Q: What does r2SCAN+rVV10 give for the Cu_Ni defect in Sr₂NiSi₃ (strontium nickel silicide) in Pmm2, #25 (1/4 substitution)?
A: The density of states within about 0.4 eV of the Fermi level is 0.358 states/eV per atom.

Q: What does PBEsol give for Ba₂SrIn intermetallic in P1, #1?
A: The density of states within about 0.4 eV of the Fermi level is 1.344 states/eV per atom.

Task: estimate the r²SCAN result for RuAl₁₂ intermetallic in Im3̄, #204.
Answer: lattice constant a 7.464 Å

Task: estimate the PBEsol result for the Va_V⁰ defect in a sheet of TiV₂Se₆ (titanium vanadium selenide) (calculated in a cell of 27 atoms).
Answer: density of states within about 0.4 eV of the Fermi level 0.535 states/eV per atom, net spin moment of the cell 0.000 μB and largest spin moment on one atom 0.000 μB

Q: What does mBJ give for Sn4Hg2SeS2Te3 in Pm?
A: The median energy of the optical transitions is 2.480 eV.

Task: estimate the LDA result for the Va_Cu⁰ defect (4-fold site) in Sr₂IrCu₃Ga₄ intermetallic in P4̄m2, #115 (calculated in a cell of 30 atoms).
Answer: density of states within about 0.4 eV of the Fermi level 0.500 states/eV per atom

Task: estimate the optB86b-vdW result for a neutral Ti interstitial in Ti6N2O in P-31m (27-atom cell, from the pure elements) (remark: doubtful: it includes the strain energy of another functional's geometry).
Answer: defect formation energy 4.79 eV

Task: estimate the PBEsol result for the (100) surface of ScNbSi in P4/nmm (7.7 Å film).
Answer: surface energy 2.13 J/m²

Task: estimate the LDA result for Ta substituting for Sc in ScAlGe in P4/nmm (1 in 8).
Answer: density of states within about 0.4 eV of the Fermi level 0.469 states/eV per atom

Q: What does r²SCAN give for Ir₃Fe₂Ni₂ intermetallic in Cmcm, #63?
A: The density of states within about 0.4 eV of the Fermi level is 0.874 states/eV per atom, the spin polarisation near the Fermi level is -11.65 % and the largest spin moment on one atom is 3.113 μB.

Task: estimate the SevenNet-l3i5 (machine-learned potential) result for Mn₃BeSe₄ (manganese beryllium selenide) in P4̄3m, #215 (remark: not the ground state).
Answer: volume 23.9 Å³ per atom

Task: estimate the r²SCAN result for the (100) surface of Nb2WMo6 in C2/m (18.2 Å film).
Answer: mean distance to the nearest neighbour 2.672 Å, distance between the film's outermost nuclei 17.20 Å and shortest distance between two atoms 2.503 Å

Task: estimate the MACE-MPA-0 (machine-learned potential) result for Al₂NP in R3m, #160.
Answer: elastic constant C44 54.95 GPa, Poisson's ratio (Hill average) 0.297, Vickers hardness (empirical estimate) 8.021 GPa, longitudinal speed of sound in a polycrystal 8.246 km/s, transverse speed of sound in a polycrystal 4.427 km/s and elastic Debye temperature 594.7 K

Task: estimate the r²SCAN result for Hf substituting for Sc (next to 6 S) in Sc4SeS3 in Pm-3m (1 in 16).
Answer: density of states within about 0.4 eV of the Fermi level 0.565 states/eV per atom

Task: estimate the PBEsol result for AuAg₂In intermetallic in P3̄m1, #164 (remark: doubtful).
Answer: density of states within about 0.4 eV of the Fermi level 0.285 states/eV per atom

Q: What does TM give for the Pt_Co defect (next to 4 Co, 4 Ru and 4 Ta) in Ta₂Ru₃Co₃ intermetallic in P4mm, #99 (1/12 substitution) (remark: doubtful: it includes the strain energy of another functional's geometry)?
A: The substitution energy is -1.01 eV.

Task: estimate the r2SCAN+D3(BJ) result for a nanosheet of HfTeSe₄ in P2/m, #10 (3 layers thick) (remark: doubtful).
Answer: hole mass (harmonic mean over directions) 0.285 m_e

Task: estimate the SCAN+rVV10 result for the (100) surface of Sr2MgSb2 in Cmc21 (4.7 Å film).
Answer: electron affinity 3.10 eV

Task: estimate the mBJ result for ordered Hf₀.₅Ti₀.₅S₂ in Imma, #74.
Answer: mean electron mass 0.45 electron masses

Task: estimate the PBEsol result for a (112̄0)-oriented surface of Ba₂RhNi₂ intermetallic in R3̄m, #166 (d_slab = 4.2 Å).
Answer: surface energy 0.87 J/m²

Task: estimate the r²SCAN result for HfZrGe₂As₂ in P4mm, #99.
Answer: lattice constant a 3.671 Å and lattice constant c 8.321 Å

Task: estimate the HISS result for Pd₂Ge₃ (palladium germanide) in Pnma, #62.
Answer: density of states within about 0.4 eV of the Fermi level 0.167 states/eV per atom

Task: estimate the r²SCAN result for Ti₄Pd₃Pt intermetallic in Fmm2, #42.
Answer: density of states within about 0.4 eV of the Fermi level 1.022 states/eV per atom and energy of mixing from TiPt and TiPd in the Pmma structure -8.929 meV/atom

Q: What does SCAN+rVV10 give for the (100) surface of Ni3Ge in I4/mmm (5.4 Å film)?
A: The work function is 4.93 eV.

Task: estimate the r2SCANh result for Zn3Hg5Se4Te4 in P1.
Answer: calculated band gap 0.61 eV

Q: What does r²SCAN give for Sr₄O₂TeSe in Amm2, #38?
A: The mean electron mass is 0.33 electron masses.

Q: What does r²SCAN give for the ordered In₀.₇₅Ga₀.₂₅N(112̄0) surface in R3̄m, #166 (d_slab = 8.0 Å)?
A: The mean distance to the nearest neighbour is 2.179 Å, the distance between the film's outermost nuclei is 6.603 Å and the shortest distance between two atoms is 2.001 Å.

Q: What does SevenNet-0 (machine-learned potential) give for S substituting for O in CaLa2O4 in Fd-3m (1 in 32)?
A: The substitution energy is 2.26 eV.

Q: What does HSE06 give for the Si_Fe⁰ defect (14-fold site) in Fe₁₂B₅Si in Immm, #71 (calculated in a cell of 36 atoms) (remark: doubtful: the cells may differ in a second way, such as a distortion that only some of them made, so their differences needn't come from the stated change)?
A: The density of states within about 0.4 eV of the Fermi level is 0.285 states/eV per atom, the spin polarisation near the Fermi level is -26.47 %, the net spin moment of the cell is 60.17 μB and the largest spin moment on one atom is 2.987 μB.

Task: estimate the HSE06 result for the Al_Si defect (site 3 of 8) in Si₈CGe₇ in Pm, #6 (1/16 substitution).
Answer: substitution energy 0.91 eV

Task: estimate the WC result for a (110)-oriented surface of Zr₃Mn₂Zn intermetallic in P4/mmm, #123 (d_slab = 6.8 Å).
Answer: net moment 0.46 μB per atom

Task: estimate the r²SCAN result for a (101̄0)-oriented surface of Zr₃RhPd₂Al₃ intermetallic in P6̄2m, #189 (d_slab = 6.2 Å).
Answer: work function 3.54 eV